bixbyite indium oxide in Ia-3, Mo(In)-Ga(In), charge +2, spin 1/2, on the In site with 6 O at a mean 2.19 Å and the In site with 6 O at a mean 2.19 Å, about C1 symmetry, nucleus: Mo with 6 O at 1.82 to 2.21 Å, part of the defect and with the most spin; r2SCAN on HSE06 geometries (remark: transition-metal guests' couplings missed their lab check; the orbital term is left out, and may be large); ⁹⁵Mo Fermi contact coupling: 86.1 MHz; anisotropic ⁹⁵Mo hyperfine constant b (A∥ = a + 2b): 31.8 MHz
α-alumina, Mo(Al) defect, charge +1, spin 1, about C1 symmetry, nucleus: Mo with 6 O at 1.94 to 2.05 Å, part of the defect and with the most spin; DFT-HSE06 (remark: transition-metal guests' couplings missed their lab check; the orbital term is left out, and may be large); ⁹⁵Mo Fermi contact coupling: 89.8 MHz; anisotropic ⁹⁵Mo hyperfine constant b (A∥ = a + 2b): -13.5 MHz
carbon in Fd-3m, Mo(C) defect, charge +1, spin 1/2, about C2v symmetry, nucleus: Mo with 12 C at 1.85 to 2.57 Å, part of the defect and with the most spin; DD-PBE0 on HSE06 geometries (remark: transition-metal guests' couplings missed their lab check; the orbital term is left out, and may be large); ⁹⁵Mo Fermi contact coupling: 56.6 MHz; anisotropic ⁹⁵Mo hyperfine constant b (A∥ = a + 2b): 28.8 MHz
α-gallium nitride, Mo(Ga) defect, charge +2, spin 1/2, about Cs symmetry, nucleus: Mo with 4 N at 1.90 to 1.93 Å, part of the defect and with the most spin; PBEsol on HSE06 geometries (remark: transition-metal guests' couplings missed their lab check; the orbital term is left out, and may be large); ⁹⁵Mo Fermi contact coupling: 46.0 MHz; anisotropic ⁹⁵Mo hyperfine constant b (A∥ = a + 2b): 28.4 MHz